Computed values

- orthorhombic Cu2ZnSnSe2Te2 (Fmm2, orthorhombic), Co dopant on a Cu site, 1 in 8: DFT-PBEsol N(E) within ~0.4 eV of EF 0.237 states/eV per atom, spin polarisation in the vicinity of the Fermi level -18.87 %, net magnetic moment of the simulation cell (spin only) 2.111 Bohr magnetons, largest local magnetic moment (spin contribution) 1.626 Bohr magnetons
- tetragonal Mg3Pd12Ga (P4/mmm, tetragonal): MS-PBEl N(E) within ~0.4 eV of EF 0.800 states/eV per atom
- triclinic Ca2Pt2Ga (P-1, triclinic), Al dopant on a Ga site, 1 in 6: DFT-PBEsol N(E) within ~0.4 eV of EF 0.363 states/eV per atom
- tetragonal Mn2Fe3Pt2Ni3 (P4mm, tetragonal), Au dopant on a Ni site (site 2 of 3), 16.7% Au: r2SCAN+rVV10 (remark: not the ground state) N(E) within ~0.4 eV of EF 0.642 states/eV per atom, spin polarisation in the vicinity of the Fermi level -51.75 %, net magnetic moment of the simulation cell (spin only) 39.55 Bohr magnetons, largest local magnetic moment (spin contribution) 4.066 Bohr magnetons
- HfWTi3C5 (R3m), neutral Ti-on-Hf antisite, 40-atom cell: DFT-PBEsol N(E) within ~0.4 eV of EF 0.258 states/eV per atom
- tetragonal Y2RuPt3Ga4 (P-4m2, tetragonal): DFT (LDA) N(E) within ~0.4 eV of EF 0.516 states/eV per atom
- TiCuSb (I4/mmm), neutral Cu vacancy, 30-atom cell: DFT (LDA) N(E) within ~0.4 eV of EF 0.645 states/eV per atom
- trigonal ordered Ta0.75Nb0.25W2 (P3m1, trigonal), Mn dopant on a Ta site (next to 3 Nb and 5 W), 1 in 12: vdW-DF3-opt1 N(E) within ~0.4 eV of EF 0.487 states/eV per atom
- tetragonal Rh2CoAl4 (P4/mmm, tetragonal), Ir dopant on a Rh site (site 1 of 2), 1 in 8: DFT-PBEsol N(E) within ~0.4 eV of EF 0.455 states/eV per atom
- tetragonal V2PdCu (P4/mmm, tetragonal), neutral vanadium vacancy, 32-atom cell: r2SCAN+rVV10 N(E) within ~0.4 eV of EF 0.936 states/eV per atom
- tetragonal Ag4Cu (I4/mmm, tetragonal), neutral Ag vacancy (next to 8 Ag and 4 Cu), 25-atom cell: HSEsol N(E) within ~0.4 eV of EF 0.232 states/eV per atom
- MnPd7 (Fm-3m), neutral Pd vacancy (next to 12 Pd), 32-atom cell: DFT-r2SCAN (remark: not the ground state) N(E) within ~0.4 eV of EF 0.940 states/eV per atom, spin polarisation in the vicinity of the Fermi level -24.92 %, largest local magnetic moment (spin contribution) 4.400 Bohr magnetons
- HfNb2C2 (C2/m), W substituting for Nb, 1 in 14: DFT-r2SCAN N(E) within ~0.4 eV of EF 0.297 states/eV per atom
- hexagonal Y5Ge3 (P63/mcm, hexagonal), Si dopant on a Ge site, 1 in 12: DFT-HSE06 N(E) within ~0.4 eV of EF 0.419 states/eV per atom
- ZrNbCN (P3m1), Ta substituting for Zr (site 3 of 3), 1 in 12: DFT-PBEsol N(E) within ~0.4 eV of EF 0.297 states/eV per atom
- orthorhombic Ca5MgZn2 (Fmmm, orthorhombic): SG4 N(E) within ~0.4 eV of EF 0.964 states/eV per atom
- Ti4NbCN4 (I4/mmm): DFT-r2SCAN N(E) within ~0.4 eV of EF 0.409 states/eV per atom
- La3SnO2 (I4/mmm), P substituting for O, 1 in 10: DFT-HSE06 N(E) within ~0.4 eV of EF 0.275 states/eV per atom
- trigonal Pd2NiTe6 (P-31m, trigonal): HSEsol N(E) within ~0.4 eV of EF 0.373 states/eV per atom
- hexagonal Mg14NbBi (P-6m2, hexagonal), neutral Mg vacancy (next to 10 Mg and 2 Nb), 48-atom cell: DFT-HSE06 N(E) within ~0.4 eV of EF 0.410 states/eV per atom
- tetragonal RuZn3 (I4/mmm, tetragonal): DFT-HSE06 N(E) within ~0.4 eV of EF 0.329 states/eV per atom
- monoclinic TiTa2VSi8 (C2, monoclinic), neutral Si vacancy (next to 4 Si, 2 Ta and 2 V), 36-atom cell: r2SCAN+rVV10 N(E) within ~0.4 eV of EF 0.381 states/eV per atom
- cubic Pd4MgAl3 (Im-3m, cubic): AM05 N(E) within ~0.4 eV of EF 0.354 states/eV per atom
- rhombohedral La2BiS (R-3m, rhombohedral), Sr dopant on a La site, 1 in 14: DFT-HSE06 N(E) within ~0.4 eV of EF 0.357 states/eV per atom